CH2OH adsorbed on a (111) rhodium surface already carrying 1.9 ethylcyclopentadienyl ligands per square nanometer, A = 1.57 nm²
functional: rev-vdW-DF2
net charge of the adsorbed species by Bader analysis: -0.16 e
work-function difference between the surface with and without the adsorbate: -0.03 eV
top harmonic vibrational frequency of the adsorbed species: 3413 1/cm

Si2H6 adsorbed on Si-terminated C54-TiSi2(111) precovered with 5.9 I per nm², 1.36 nm² cell
functional: rev-vdW-DF2
remark: the layer has a lower arrangement that the search missed
net charge of the adsorbed species by Bader analysis: -0.03 e
work-function difference between the surface with and without the adsorbate: 0.01 eV
top harmonic vibrational frequency of the adsorbed species: 2158 1/cm

CH2 adsorbed on Ni-terminated δ-Ni2Si(100) (axes b < a < c) precovered with 7.6 CH3 per nm², 1.05 nm² cell
functional: rev-vdW-DF2
remark: the search may have missed a lower arrangement of the layer
net charge of the adsorbed species by Bader analysis: -0.70 e
work-function difference between the surface with and without the adsorbate: -0.03 eV
top harmonic vibrational frequency of the adsorbed species: 3026 1/cm

MoO2Cl2 adsorbed on bare tetragonal SrTiO3(001), TiO2-ended, coverage 0.83 per nm², intact
functional: r2SCAN+rVV10
remark: the real surface's reconstruction is left out; at best metastable, as a reacted form is lower in r2SCAN+rVV10
net charge of the adsorbed species by Bader partitioning: -0.26 e
adsorbate-induced shift of the vacuum level: 0.86 eV